crystal; space group; system; method; remark; change in the rigid work of separation per P atom (from the pure crystal's) [eV]; peak traction (in rigid separation) [GPa]; relative change in the peak traction (from the pure crystal's) [%]
Fe (iron); Im-3m, No. 229; cleavage fracture on a (100) plane decorated with P_Fe substitutional defects, P areal density 3.22 nm⁻², i.e. 1 per 4 in-plane primitive cells, uncharged cell, interlayer spacing 1.39 Å at the cut; DFT-PBEsol; not checked against measurements; -1.04; 37.6; -8.2